DFT results

gaseous SiF(OMe)3, name: fluorotrimethoxysilane; ωB97M-V without VV10//ωB97X-D3(BJ) (remark: not checked against measurements); average static electronic dipole polarizability: 10.7 Å^3